NiCl adsorbed on Al/Ni-terminated NiAl(110) precovered with 12.8 Al per nm² (0.94 nm² cell) was studied in rev-vdW-DF2, where its shortest bond from adsorbate Ni to surface Al equals 2.34 Å, its shortest bond from adsorbate Cl to surface Al equals 2.30 Å and its Ni-Cl bond length within the adsorbate equals 2.27 Å.